PBEsol predicts that tetragonal Hf3Zn2In (space group P4/mmm, No. 123) (+1% uniaxial strain parallel to [001]) has a lowest optical-branch frequency at the BZ center (negative for an imaginary mode) of 62.32 cm⁻¹.
BEEF-vdW predicts that Cs4BeSb2 (space group R-3m) has a lowest optical-branch frequency at the BZ center (negative for an imaginary mode) of 24.08 cm⁻¹.
PET-OMat-S (machine-learned potential) predicts that Ta7Mo (space group Cmmm) (-1.6% biaxial strain in the (010) plane) has a lowest optical-branch frequency at the BZ center (negative for an imaginary mode) of 88.73 cm⁻¹.
PBEsol predicts that alpha-V2O5 (space group Pmmn) (+1.5% uniaxial strain along [010]) has a lowest optical-branch frequency at the BZ center (negative for an imaginary mode) of 64.68 cm⁻¹.